DFT results

Co₂Ni₂Be₃Ge in No. 166 by r2SCAN → density 7.32 g/cm^3, energy above the convex hull of competing phases 31 meV per atom, E_coh 4.56 eV atom⁻¹, density of states at the Fermi level 0.24 per eV per atom
InSb(P2O7)2 in Pna21 by r2SCAN+rVV10 → density 3.85 g/cm^3, energy above the convex hull of competing phases -3 meV per atom, E_coh 5.18 eV atom⁻¹
Zn₃P₂F₂ in No. 164 by r2SCAN → density 4.34 g/cm^3, energy above the convex hull of competing phases 263 meV per atom, E_coh 2.87 eV atom⁻¹, density of states at the Fermi level 0.16 per eV per atom
CaGaC₃ in No. 191 by r2SCAN → density 3.48 g/cm^3, energy above the convex hull of competing phases -37 meV per atom, E_coh 5.84 eV atom⁻¹, density of states at the Fermi level 0.20 per eV per atom
BaPt in Pnma by r2SCAN → density 9.35 g/cm^3, energy above the convex hull of competing phases 57 meV per atom, E_coh 4.70 eV atom⁻¹, density of states at the Fermi level 0.06 per eV per atom
LaYTe in No. 139 by PBE → density 6.73 g/cm^3, energy above the convex hull of competing phases 160 meV per atom, E_coh 4.51 eV atom⁻¹, density of states at the Fermi level 0.90 per eV per atom
Mg₅In in No. 155 by r2SCAN → density 2.91 g/cm^3, energy above the convex hull of competing phases 18 meV per atom, E_coh 1.88 eV atom⁻¹, density of states at the Fermi level 0.35 per eV per atom
Be(N₃)Br in No. 14 by r2SCAN → density 2.52 g/cm^3, energy above the convex hull of competing phases 304 meV per atom, E_coh 4.15 eV atom⁻¹
perovskite KMgF₃ in No. 221 by r2SCAN → density 3.17 g/cm^3, energy above the convex hull of competing phases -24 meV per atom, E_coh 4.62 eV atom⁻¹; vs experimental value: density 3.15 g/cm³ (perovskite)
β-GeTe by r2SCAN+rVV10 → density 6.33 g/cm^3, E_coh 3.30 eV atom⁻¹; vs experimental value: density 6.14 g/cm³ (halite); GeTe (R3m): cohesive energy 589 kJ/mol (heats of formation)
MgPdAl2 in Cmcm by r2SCAN → density 4.48 g/cm^3, energy above the convex hull of competing phases 6 meV per atom, E_coh 3.79 eV atom⁻¹, density of states at the Fermi level 0.28 per eV per atom
ScSnCl4F in C2 by r2SCAN+rVV10 → density 3.24 g/cm^3, energy above the convex hull of competing phases 32 meV per atom, E_coh 4.24 eV atom⁻¹
alpha-GeSe in Pnma by r2SCAN+rVV10 → density 5.37 g/cm^3, energy above the convex hull of competing phases 24 meV per atom, E_coh 3.60 eV atom⁻¹; vs experimental value: density 5.6 g/cm³ (orthorhombic, 298 K), cohesive energy 642 kJ/mol (heats of formation)
RhBe4Ge in F-43m by r2SCAN → density 5.97 g/cm^3, energy above the convex hull of competing phases 112 meV per atom, E_coh 4.33 eV atom⁻¹, density of states at the Fermi level 0.17 per eV per atom
Cu₃S₈ in No. 148 by PBEsol → density 4.09 g/cm^3, density of states at the Fermi level 0.67 per eV per atom
Ca₆P₃N in No. 146 by r2SCAN → density 2.29 g/cm^3, E_coh 3.94 eV atom⁻¹
LiCu₂AlP₂ in No. 164 by r2SCAN → density 4.16 g/cm^3, E_coh 3.54 eV atom⁻¹, density of states at the Fermi level 0.136 per eV per atom
Sr₃MgPt₂ in No. 11 by r2SCAN+rVV10 → density 6.92 g/cm^3, energy above the convex hull of competing phases 26 meV per atom, E_coh 4.01 eV atom⁻¹, density of states at the Fermi level 0.31 per eV per atom
Na₃Lu₂(PO₄)₃ in No. 15 by r2SCAN → density 4.32 g/cm^3, energy above the convex hull of competing phases 15 meV per atom, E_coh 5.70 eV atom⁻¹
Lu₂(CN₂)₃ in No. 155 by r2SCAN → density 4.68 g/cm^3, energy above the convex hull of competing phases 47 meV per atom, E_coh 6.35 eV atom⁻¹
CaBi2 in Cmcm by r2SCAN → density 8.13 g/cm^3, energy above the convex hull of competing phases 7 meV per atom, E_coh 2.84 eV atom⁻¹, density of states at the Fermi level 0.29 per eV per atom
Li₂HgZrF₈ in No. 82 by r2SCAN → density 5.42 g/cm^3, energy above the convex hull of competing phases -6 meV per atom, E_coh 4.54 eV atom⁻¹
Ti₅CuSb₂ in No. 140 by r2SCAN → density 6.54 g/cm^3, energy above the convex hull of competing phases 19 meV per atom, E_coh 4.48 eV atom⁻¹, density of states at the Fermi level 0.94 per eV per atom
TeO₂ in No. 14 by r2SCAN+rVV10 → density 5.77 g/cm^3, energy above the convex hull of competing phases 11 meV per atom, E_coh 3.84 eV atom⁻¹; vs experimental value: TeO2 (P41212): cohesive energy 3.57 eV per atom (heats of formation); TeO2 (paratellurite, P41212): density 6.043 g/cm³ (from unit cell)